First-principles data

formula, system, theory, remark, result
amorphous form of InGaZnO₄, "Ga atom (bonded to 4 O; 3.81 Å from the defect) at an O vacancy (charge +2; the missing O was bonded to 2 In and 1 Ga; nearest metals In at 2.3 Å, In at 2.5 Å, Ga at 3.0 Å, In at 3.2 Å and Ga at 3.4 Å)", LAK on r²SCAN geometries, such values missed their lab check; a learned potential made the glass, quadrupole coupling C_Q of ⁷¹Ga -6.7 MHz
amorphous form of Ga₂O₃, "Ga atom (bonded to 5 O; 3.38 Å from the defect) at interstitial H (charge +1; as a hydroxyl; nearest metals Ga at 2.4 Å, Ga at 2.5 Å, Ga at 2.8 Å, Ga at 3.3 Å and Ga at 3.3 Å)", DFT-r2SCAN, such values missed their lab check; a learned potential made the glass; includes a lasting rearrangement of the glass, quadrupole coupling C_Q of ⁷¹Ga -21.1 MHz; field-gradient asymmetry η 0.12